Computed values

With r2SCAN meta-GGA, we obtain for ordered NaMgP$_{0.5}$As$_{0.5}$ (space group P4mm) an electron effective mass of 0.21 electron masses.
Experiment gives YNbO4 (M fergusonite (monoclinic), C2/c) a highest zone-centre phonon of 832 cm⁻¹ (Raman-active modes only, Raman spectroscopy). With vdW-DF3-opt1, we obtain for YNbO$_4$ (space group F$\bar{4}$3m) (remark: without LO-TO splitting) a highest zone-center phonon of 947 cm⁻¹.
Calculations on Ba$_3$Y (space group Cmmm) with HSE06 hybrid DFT (remark: without LO-TO splitting) yield a highest zone-center phonon of 100 cm⁻¹.
Calculations on Ba$_2$LiO$_3$ (space group Immm) with r2SCAN meta-GGA yield a density of states within about 0.2 eV of the Fermi level of 1.433 states/eV per atom.
Calculations on TaRuO$_4$ (space group Cmmm) with revTPSS yield a magnetic moment of 0.16 μB per atom.
With r²SCAN+D3(BJ)-ATM, we obtain for Li$_3$Zr$_3$PdPt$_2$Ga$_3$ (space group Imm2) a highest zone-centre vibration of the computed cell of 407.7 cm⁻¹ and an energy of mixing from LiZrPtGa and LiZrPdGa in the F-43m structure of 0.390 meV/atom.
Calculations on TaB (space group Cmcm) (-0.8% biaxial strain in the (001) plane) with MACE-MPA-0 (machine-learned potential) yield an energy relative to the unstrained cell of 3.094 meV/atom and a mean in-plane stress, positive in tension of -5.540 GPa.
With DFT (PBEsol), we obtain for ordered ZnS$_{0.25}$Se$_{0.5}$Te$_{0.25}$ (space group I$\bar{4}$) an electron effective mass of 0.11 electron masses.
Calculations on CaS$_3$ (space group Aea2) (-2.25% biaxial strain parallel to (001)) with r2SCAN meta-GGA yield an energy relative to the unstrained cell of 4.885 meV/atom and a mean in-plane stress, positive in tension of -1.530 GPa.
With DFT (PBEsol), we obtain for Ca2MoO5 (space group C2) (at 9 GPa) a theoretical band gap of 2.79 eV.
With r2SCAN meta-GGA, we obtain for La$_2$ZrScGe$_2$ (space group Immm) (under 8 GPa pressure) a volume of 23.2 Å³ per atom.
Calculations on YScSi2 (space group Amm2) (on the lattice of YScGe2) with r2SCAN meta-GGA yield a density of states within about 0.2 eV of the Fermi level of 0.538 states/eV per atom and a mean Fermi velocity of 4.251 10⁵ m/s.